Nb2 Pt2 S3 Se1 Te4, ultrathin sheet
functional: rSCAN
remark: doubtful: it includes the strain energy of another functional's geometry
ΔE$_{mix}$ vs. isostructural 2D NbPtSe$_{2}$Te$_{2}$ and 2D NbPtS$_{2}$Te$_{2}$: 1.042 meV per atom